Calculated properties

[r²SCAN ΔSCF] InGaZnO4 (amorphous), In atom (with a share of the trapped electrons; neighbours O at 2.08, 2.17 and 2.26 Å; nearest metal Ga at 2.64 Å; 1.57 Å from the defect) at an O vacancy holding one H (charge -1; as H on metal; the missing O was bonded to 1 In, 1 Ga and 1 Zn; nearest metals In at 1.6 Å, Ga at 1.7 Å, Zn at 2.5 Å, Zn at 2.7 Å and Ga at 3.7 Å) (remark: not checked against measurements; a learned potential made the glass; metals trap two of the electrons, and in HSE06 such forms are almost never as stable as charge +1; without the cell's charged background, about 0.2 eV higher per unit of positive charge): core-level In 3d binding-energy shift (relative to its element's mean in the defect-free film) = -0.06 eV
[r²SCAN+rVV10] amorphous phase of SiO2, one Kr atom, at the bottleneck of one simulation cell, within a ring of 9 Si and 9 O, centered 2.18 Å from the nearest atom of the unperturbed glass, shortest contact Kr···O 2.70 Å (remark: not checked against measurements; a learned potential made the glass): barrier to permeation (highest point of the easiest path through the glass, relative to the free gas) = 1.63 eV, barrier to diffusion (highest point of the easiest path through the glass, relative to the lowest site) = 1.99 eV, zero-point correction to the barrier to permeation = 0.02 eV